formula; case; method; remark; ¹⁷O quadrupole coupling constant (C_Q) [MHz]
amorphous In-Ga-Zn oxide (In:Ga:Zn = 1:3:6); O atom (bonded to 1 Ga and 3 Zn at 1.83 to 2.22 Å), defect-free, quenched sample 8; r2SCAN with semicore states; "such values missed their lab check; a learned potential made the glass"; 3.31